| formula | space group | case | theory | remark | result |
|---|---|---|---|---|---|
| MgAl2Se4 | I-42m | P substituting for Se, 1 in 20 | MS1 | - | net μ_spin per cell 0.998 Bohr magnetons; maximum atom-resolved spin moment 0.349 Bohr magnetons |
| SiC₂N₄ | Pn3̄m, No. 224 | Re_Si defect, 1 in 8 | DFT (PBEsol) | - | net μ_spin per cell 1 Bohr magnetons; maximum atom-resolved spin moment 0.325 Bohr magnetons |
| γ-dinickel orthosilicate | - | Rh_Ni defect, 1 in 16 | PBEsol+U | - | net μ_spin per cell 31 Bohr magnetons; maximum atom-resolved spin moment 1.797 Bohr magnetons |
| Sr3SiO5 | P4/ncc | Bi substituting for Sr (6-fold site), 1 in 12 | DFT (PBEsol) | - | net μ_spin per cell 1 Bohr magnetons; maximum atom-resolved spin moment 0.199 Bohr magnetons |
| Al₄Cu₅Ni | P3m1, No. 156 | Sn_Al defect (site 1 of 4), 8.33% Sn | DFT (PBEsol) | doubtful | net μ_spin per cell 0.568 Bohr magnetons |
| RbMnVBr6 | P312 | neutral Br vacancy, 27-atom cell | HSE03 | - | net μ_spin per cell 22 Bohr magnetons; maximum atom-resolved spin moment 4.638 Bohr magnetons |
| cubic perovskite strontium metasilicate | - | Cr_Si defect, 1 in 8 | vdW-DF2 | - | net μ_spin per cell 1.998 Bohr magnetons; maximum atom-resolved spin moment 1.974 Bohr magnetons |
| NbTeBr3 | P2/c | neutral Cu interstitial, 40-atom cell | r²SCAN+D3(BJ) | - | net μ_spin per cell 1 Bohr magnetons; maximum atom-resolved spin moment 0.670 Bohr magnetons |
| ordered Mg₀.₅Cd₀.₅Se₀.₇₅Te₀.₂₅ | R3m, No. 160 | neutral V_Cd defect (next to 4 Se), 32-atom cell | r2SCAN meta-GGA | doubtful: the moment doesn't fit the electron count, so bands are partly filled on this k-mesh | net μ_spin per cell 0.972 Bohr magnetons; maximum atom-resolved spin moment 0.223 Bohr magnetons |
| SnMnSr | P4/nmm, No. 129 | neutral V_Sr defect, 24-atom cell | r2SCAN meta-GGA | doubtful | net μ_spin per cell 0.164 Bohr magnetons; maximum atom-resolved spin moment 4.340 Bohr magnetons |
| Cs3RbAu2P2 | Pm | neutral P vacancy (6-fold site), 32-atom cell | vdW-DF-cx | doubtful: the moment doesn't fit the electron count, so bands are partly filled on this k-mesh | net μ_spin per cell 0.596 Bohr magnetons; maximum atom-resolved spin moment 0.090 Bohr magnetons |
| Al₄Ga₂P₃As₃ | P3m1, No. 156 | Ge_Ga defect (site 1 of 2), 1 in 8 | DFT (PBEsol) | doubtful: the moment doesn't fit the electron count, so bands are partly filled on this k-mesh | net μ_spin per cell 0.725 Bohr magnetons; maximum atom-resolved spin moment 0.085 Bohr magnetons |